[DFT-r2SCAN] zinc-blende GeSi (F-43m), W on Si's site, ordered model, neutral, 2 unpaired electrons: W displacement from the ideal lattice site = 0.00 Å